Calculated properties

A F substitutional on C neighboring interstitial O in 4H-silicon carbide (4H host, defect with charge 0 and Cs point-group symmetry) was studied in r²SCAN, where its mean distance from O to 2 Si neighbours (for the defect's O, 96-site cell, one k-point) equals 1.637 Å, its mean distance from F to 2 Si neighbours (for the defect's F, 96-site cell, one k-point) equals 1.794 Å and its net spin moment equals 1 μB.
Within r2SCAN on r2SCAN+rVV10 geometries, an F atom (bonded to W, and to Co of the surface; F-W 1.99 Å, F-surface Co 2.09 Å; one of 2 alike) of intact adsorbed WF6 on uncovered (0001) face of cobalt (adsorbed at a surface density of 1.19 × 10¹⁴ per cm²) (remark: partly dissociated, with a bond stretched by over 18%) is found to have a Bader charge of F (ground state) of -0.67 e, a Bader charge of F (with the core hole, counting its charge) of -0.03 e and an adsorbate's gain of Bader electrons with the core hole (which overstates the charge transfer) of 0.67.
Within r2SCAN+rVV10, layered hexagonal (held flat) AlN with Y on 33.3% of the cation sites (clamped to the wurtzite phase's (0001) plane at 0% biaxial strain, one quasi-random Al32Y16N48 cell) (remark: not checked against measurements) is found to have a lattice constant a of 3.346 Å and a lattice constant c of 4.911 Å.
An O atom (bonded to 4 Zn; 3.10 Å from the defect) at an O vacancy holding one H (charge +1; as H on metal; the missing O was bonded to 1 In and 2 Zn; nearest metals Zn at 1.9 Å, Zn at 2.0 Å, In at 2.3 Å, Zn at 2.8 Å and Zn at 3.1 Å) in amorphous 5:1:6 indium-gallium-zinc oxide was studied in LAK on r2SCAN geometries (remark: such values missed their lab check; a learned potential made the glass; includes a lasting rearrangement of the glass), where its quadrupole coupling C_Q of ¹⁷O equals -2.16 MHz.
Within r²SCAN, an O atom (bonded to 3 Ga at 1.81 to 1.98 Å) in a-InGaO (In:Ga = 1:5) (defect-free, melt-quenched sample 7) (remark: such values missed their lab check; a learned potential made the glass) is found to have a quadrupole coupling C_Q of ¹⁷O of 5.92 MHz and a field-gradient asymmetry η of 0.21.
Within LAK on r2SCAN geometries, an O atom (bonded to 2 In and 1 Ga; 2.81 Å from the defect) at an O vacancy holding two H (charge 0; as two H on metals; the missing O was bonded to 2 In and 2 Ga; nearest metals In at 1.9 Å, Ga at 2.1 Å, In at 2.1 Å, Ga at 2.9 Å and Ga at 3.4 Å) in a-InGaO (In:Ga = 2:1) (remark: such values missed their lab check; a learned potential made the glass; includes a lasting rearrangement of the glass) is found to have a quadrupole coupling C_Q of ¹⁷O of 4.44 MHz.
Within r2SCAN ΔSCF on HSE06 geometries, an O atom (bonded to 1 H at 0.98 Å, 2 In at 2.11 to 2.26 Å and 1 Zn at 2.18 Å; bonded to the added H; 6.2 Å into the amorphous In3GaZn2O8 from the interface) at an O vacancy with added 2 H (charge +4; 6.8 Å into the amorphous In3GaZn2O8 from the interface) in a stack of amorphous Al<sub>2</sub>O<sub>3</sub> film on amorphous In<sub>3</sub>GaZn<sub>2</sub>O<sub>8</sub> (remark: atoms' shifts narrowly missed their lab check; one small model of the interface; includes a wider rearrangement of the stack; an unsure alignment; the passivant doesn't stay bonded at the defect; the defect has rebonded away from its first site) is found to have a core-level O 1s binding-energy shift (relative to the mean line inside the amorphous In3GaZn2O8 without the defect) of 2.30 eV.
Within r²SCAN, a Ga substitutional on In neighboring a Si substitutional on In in bixbyite indium oxide (Ia-3, No. 206) (charge +1, C1 symmetry, further mode above the host's phonon bands: the 2nd highest of 2, largest on an O with 1 Ga, 2 In and 1 O as neighbours) is found to have a harmonic wavenumber of 660 cm-1.
Within PBEsol, a single Ti adatom on 1L-WSe<sub>2</sub> (remark: the same calculation in r2SCAN+rVV10 missed its lab check on metal adatoms; a closer site of lower spin may have been missed) is found to have an adsorption energy from the free atom (negative if bound) of -2.099 eV.
An Al substitutional on Hf neighboring interstitial Li in baddeleyite-type hafnium oxide (charge +1, spin 1/2, about C1 symmetry, nucleus: Al with 5 O at 1.82 to 1.95 Å and 1 Li at 2.41 Å, part of the defect, 1.9 Å from the atom with the most spin) was studied in PBEsol on HSE06 geometries, where its quadrupole coupling eQVzz/h of ²⁷Al equals 4.51 MHz and its net spin on the atom (in its Voronoi cell) equals -0.004 electrons.
the product-complex minimum on the gas-phase potential energy surface for the protolysis WH<sub>3</sub>(O)F + H<sub>2</sub> → WH<sub>4</sub>(O) + HF (total electron spin 0) was studied in ωB97M-V//ωB97X-D3(BJ) (remark: not checked against measurements), where its enthalpy at 298 K relative to the separated reactants equals 126.8 kJ/mol.
A Pt substitutional on Ti in rutile titanium dioxide (charge -1, spin 1/2, about D2h symmetry, nucleus: Pt with 6 O at 2.02 to 2.08 Å, part of the defect and with the most spin) was studied in HSE06 (remark: transition-metal guests' couplings missed their lab check; much of the isotropic part may be the PAW potential's error; the orbital term is left out, and may be large), where its isotropic ¹⁹⁵Pt hyperfine coupling a equals -403 MHz.
Within RPBE, a single Sb adatom on the Mo(211) surface (remark: the same calculation in r2SCAN+rVV10 missed its lab check on barriers) is found to have a hopping diffusion barrier in the easiest direction of 0.442 eV, a hopping diffusion barrier in the second easiest direction of 1.324 eV and a barrier for exchange with a surface atom of 1.527 eV.
An Al substitutional on Ge neighboring a F substitutional on O in hexagonal germanium dioxide (charge +1, spin 1/2, about C1 symmetry, nucleus: Ge with 4 O at 1.72 to 1.84 Å, 1.84 Å from the atom with the most spin) was studied in HSE06 (remark: HSE06, which gave the structure, may spread the hole too far; the isotropic part lacks core polarization), where its isotropic ⁷³Ge hyperfine coupling a equals 11.7 MHz and its axial ⁷³Ge hyperfine coupling b (A∥ = a + 2b) equals 0.36 MHz.
Within HSE06 on r2SCAN+rVV10 geometries, Ba-doped monoclinic ZrO<sub>2</sub> (P21/c) with Ba on 6.25% of cation sites and charge-compensating vacancies on 3.12% of O sites (on a (111) polar-phase template at -2% epitaxial strain, in its own energetically favored orientation, one Zr<sub>30</sub>Ba<sub>2</sub>O<sub>62</sub> quasirandom configuration) (remark: not checked against measurements) is found to have an energy relative to the polar Pca21 film of 20.0 meV per formula unit.
Within binary-encounter-Bethe (BEB) theory on G0W0 levels//ωB97X-D3(BJ), gaseous Au(PMe3) (name: (trimethylphosphine)gold) (remark: not checked against measurements) is found to have an electron-impact ionization rate coefficient (Maxwellian electrons, kT = 2 eV) of 2.3e-15 m³/s, an electron-impact ionization rate coefficient (Maxwellian electrons, kT = 3 eV) of 1e-14 m³/s, an electron-impact ionization rate coefficient (Maxwellian electrons, kT = 5 eV) of 4.4e-14 m³/s and an electron-impact ionization rate coefficient (Maxwellian electrons, kT = 10 eV) of 1.8e-13 m³/s.
Within binary-encounter-Bethe (BEB) theory on G0W0 levels//ωB97X-D3(BJ), gaseous Ta(SiMe3)F4 (name: tetrafluoro(trimethylsilyl)tantalum) (remark: not checked against measurements) is found to have a total electron-impact ionization cross section at 10 eV of 0.0538 Å², a total electron-impact ionization cross section at 12 eV of 0.470 Å², a total electron-impact ionization cross section at 15 eV of 1.72 Å², a total electron-impact ionization cross section at 20 eV of 6.12 Å², a total electron-impact ionization cross section at 30 eV of 13.0 Å² and a total electron-impact ionization cross section at 50 eV of 19.0 Å².
Within HSE06 ΔSCF on r2SCAN+rVV10 geometries, an N atom (bonded to 2 C and Ta, and to Si of the surface; one of 2 alike) of intact adsorbed Ta(NtBu)(NEt2)3 on clean Si(100)-p(2×2) with buckled dimers (adsorbed at a surface density of 0.42 × 10¹⁴ per cm²) (remark: its lab check passed, but had no case like this; at best metastable, as a reacted form is lower) is found to have a core-level N 1s binding energy (from the vacuum level of the adsorbate-free surface, calibrated to one measured line) of 404.15 eV.
The reaction Sc(acnac)3* → Sc vacancy + Sc(acnac)3(g) (acnac = 4-iminopent-2-en-2-olate) at a top Sc atom (originally bonded to 5 F) on fivefold-coordinated site on ScF<sub>3</sub>(100) (lateral cell area of 1.62 nm²) was studied in RPBE//r2SCAN+rVV10 (remark: not checked against measurements; a state may be metastable; crowded by its periodic images; includes a rearrangement of the surface; the vacancy's form may be peculiar to r2SCAN+rVV10), where its desorption energy of the etch product equals 0.52 eV.
Within r²SCAN, an O atom (bonded to 2 Ga and 2 Zn at 1.92 to 2.14 Å) in amorphous In-Ga-Zn oxide (In:Ga:Zn = 1:3:2) (defect-free, quenched sample 8) (remark: such values missed their lab check; a learned potential made the glass) is found to have a quadrupole coupling C_Q of ¹⁷O of 2.49 MHz and a field-gradient asymmetry η of 0.57.
the reaction HCHO* → CH2* + O* on Si/Ti-terminated Ti5Si3(0001) was studied in harmonic transition-state theory on RPBE//rev-vdW-DF2 (remark: the program warned about an electronic state), where its log10 of the forward rate constant in s⁻¹ (200 °C) equals 6.1, its log10 of the forward rate constant in s⁻¹ (300 °C) equals 7.4, its log10 of the forward rate constant in s⁻¹ (400 °C) equals 8.3 and its log10 of the reaction probability per collision from the gas (300 °C) equals 0.0.
the reaction Al(iPr-amd)(C2H5)2* → Al(iPr-amd)(C2H5)* + C2H5* on Al-terminated NiAl(100) (iPr-amd: N,N'-diisopropylacetamidinate) was studied in harmonic transition-state theory on rev-vdW-DF2 (remark: this method missed its lab check on barriers), where its log10 of the backward rate constant in s⁻¹ (300 °C, per site at unit coverages) equals 0.2 and its log10 of the reaction probability per collision from the gas (300 °C) equals 0.0.
Within LDA on r2SCAN+rVV10 geometries, a free-standing (111) film of 6 cation layers cut from cubic (fluorite, Fm-3m) CeO2 (1×2 cell, bare, doped with 1 Zr for Ce per 102 Å² cell, dopants in the outermost cation layer) (remark: not checked against measurements) is found to have a solution energy (taking up monoclinic ZrO2 and giving off fluorite CeO2) of 0.801 eV per Zr and a change on doping in the vacuum-level step (face near the dopants minus far face) of 0.02 eV.
A Mg substitutional on Al neighboring interstitial H in wurtzite aluminum nitride (P6<sub>3</sub>mc, No. 186) (charge +1, spin 1/2, about Cs symmetry, nucleus: N with 3 Al at 1.85 to 1.88 Å and 1 Mg at 1.98 Å, 3.29 Å from the atom with the most spin, mean of 2 alike) was studied in r2SCAN on HSE06 geometries (remark: in a test radical the isotropic part was over 25% off the all-electron value), where its isotropic ¹⁴N hyperfine coupling a equals 3.87 MHz and its axial ¹⁴N hyperfine coupling b (A∥ = a + 2b) equals 3.65 MHz.
Within HSE06 ΔSCF, a Si atom (bonded to 1 H at 1.48 Å, 1 O at 1.77 Å and 2 Si at 2.29 to 2.30 Å; bonded to the added H; 1.0 Å into the Si from the interface) at interstitial H (charge +1; 0.1 Å into the amorphous SiO2 from the interface) in a stack of SiO<sub>2</sub>-on-silicon system with (110) substrate orientation (remark: atoms' shifts narrowly missed their lab check; one small model of the interface; the frozen core made Si's shifts 12% too large in test molecules) is found to have a core-level Si 2p binding-energy shift (relative to the mean line inside the Si without the defect) of 1.65 eV.
Within r2SCAN on r2SCAN+rVV10 geometries, intact adsorbed HCHO on bare Pnma-NiSi(010) (shortest cell edge along b) (adsorbed at a surface density of 0.89 × 10¹⁴ per cm²) (remark: the thin slab distorts; the surface is metastable, as it has a lower form) is found to have a work function with the adsorbate of 4.72 eV.
Within r²SCAN, an O atom (bonded to 3 In and 1 Zn; 3.94 Å from the defect) at interstitial H (charge +1; as a hydroxyl; nearest metals Zn at 2.4 Å, In at 2.5 Å, Zn at 2.7 Å, In at 2.8 Å and Ga at 2.8 Å) in amorphous In-Ga-Zn oxide (In:Ga:Zn = 3:1:2) (remark: not checked against measurements; a learned potential made the glass; without the cell's charged background, about 0.2 eV higher per unit of positive charge; with the core hole its sign may differ) is found to have an initial-state O 1s binding-energy shift (relative to its element's mean in the defect-free film) of -0.04 eV and an initial-state O 1s binding-energy shift (relative to the same atom without the defect) of 0.16 eV.
Within r²SCAN, Sb migration by the vacancy mechanism in Al3Sc (Pm-3m) (on Al's site, paired with a vacancy of Al) is found to have a Bader charge of Sb (at the transition state) of -1.54 e, a magnetic moment of Sb (at the transition state) of 0 μB, a relaxation volume (at the transition state) of 10.1 Å³, a shortest Sb-Sc distance (at the transition state) of 2.87 Å and a shortest Sb-Al distance (at the transition state) of 2.95 Å.
Within r²SCAN, Ta replacing W at the (114)[1-10] STGB in C11b WSi<sub>2</sub> (Γ = 1/0.82 atoms/nm²) (remark: not checked against measurements) is found to have a Rice-Wang change in the work of separation per solute atom (negative if embrittling) (solute at its most stable site on either fracture surface) of -0.07 eV, a change in the work of separation per area (solute at its most stable site on either fracture surface) of -0.01 J/m² and a free-surface segregation energy from a substitutional site in bulk WSi2 (negative if bound) (solute at its most stable site on either fracture surface) of -0.45 eV.
Ar trapped at a vacancy of Ti in AlTiN<sub>2</sub> (I4<sub>1</sub>/amd, No. 141) (Ar with 6 N, 7 Ti and 5 Al nearest neighbours, one Al moved onto an Ti site (Al_Ti antisite)) was studied in r²SCAN (remark: rough, from a coarse k-mesh), where its relaxation volume equals 11.1 Å³.
boundary diffusion of the substitutional-S/Al-site-vacancy pair along the Σ3 (112) symmetric tilt boundary with [1-10] tilt axis in CsCl-type RuAl was studied in PBEsol (remark: not checked against measurements; the defect's lowest form includes an antisite, and might come apart; not relaxed in its magnetic state), where its segregation energy from the same defect in bulk RuAl (negative if bound) equals -0.53 eV.
Within PBEsol on rescaled r2SCAN geometries, a single C atom inserted into amorphous Ta<sub>4</sub>N<sub>5</sub> (one cell, lowest-energy site, Ta neighbor distances 2.09, 2.16, 2.16, 2.19, 2.19, 2.23 Å, no zero-point correction) (remark: not checked against measurements; a most stable site has a host atom moved to another place, and a lower one may have been missed; a learned potential made the glass) is found to have a solution energy at the most stable site (per atom, from diamond) of -0.81 eV.